* a free-standing (001) film of 6 cation layers cut from anatase (I41/amd) TiO2, 2×2 cell, with 1 H2O taken up on each face per 57 Å² cell: LDA on r2SCAN+rVV10 geometries (remark: not checked against measurements; sensitive to the arrangement of H) absolute vacuum-level difference between the two surfaces 0.00 eV
* (Ta, N) co-doped rutile TiO$_{2}$ with 2 Ta replacing Ti and 2 N replacing O in 8 formula units, lowest arrangement found, stress-free, space group P1, the ideal rutile cell's axes a ≤ b: DFT-LDA (remark: not checked against measurements) cell length a 4.615 Å, unit-cell dimension b 4.616 Å, length of lattice vector c 2.962 Å, volume per formula unit 31.55 Å³, largest deviation of α, β or γ from 90° 0.1 deg
* diffusion of the pair of substitutional S and a vacancy on Al sites along the Σ5 (210)[001] symmetric tilt grain boundary in L12 Al3Sc: RPBE (remark: not checked against measurements) activation energy for migration along [001] 1.21 eV, activation energy for migration along [1$\bar{2}$0] 1.32 eV, lowest activation energy for migration along the boundary minus that in the bulk -0.02 eV, migration barrier in the easiest direction minus the bulk's, plus the segregation energy -2.08 eV
* SiCl₂CH₃* → SiClCH₃* + Cl* on Ni/Si-terminated NiSi(111): RPBE//rev-vdW-DF2 reaction barrier measured from the adsorbed reactant 0.40 eV
* AlN(0001), with NH2 on three in four of the top Al atoms and NH3 on the rest, butanal adsorbed, 1.00 nm² cell: HSE06-D3(BJ)//r2SCAN+rVV10 (remark: not checked against measurements; a lower, reacted state exists; the polar slab has an unscreened field) molecular adsorption energy, E(surface + molecule) − E(surface) − E(molecule) -0.47 eV
* model structure 3 for the SiO$_{2}$-on-Si(001) system, O atom (bonded to 2 Si at 1.63 to 1.66 Å with an angle of 145°; 2.5 Å from the defect's centre; 0.1 Å into the Si from the interface) at a regular Si-Si bond with added S (charge 0; 1.5 Å into the Si from the interface) in a stack: HSE06 ΔSCF (remark: atoms' shifts narrowly missed their lab check; one small model of the interface; includes this model's interface dipole) O 1s binding energy shift relative to the average inside the defect-free amorphous SiO$_{2}$ -0.87 eV
* a-Si$_{3}$N$_{4}$ surface bearing 4.3 NH$_{2}$ groups and 4.3 NH groups per nm², inhibitor layer of butanoic acid (bound by nPrCOOH + NH2* → C4H7O2* + NH3), 1.16 nm² cell: rev-vdW-DF2//r2SCAN+rVV10 (remark: r2SCAN+rVV10 missed its lab check on layers' densities and losses; one patch of a glass that a learned potential made; the slab has a lower form) saturation coverage, until sites run out or further molecules gain over 0.6 eV less than the first 4.3 molecules per nm²
* gas-phase dissociative electron attachment e⁻ + GeMe3(OAc) → GeMe2(OAc) + CH3⁻: B2GP-PLYP-D3(BJ)//ωB97X-D3(BJ) (remark: not checked against measurements) 0 K thermochemical threshold energy 3.50 eV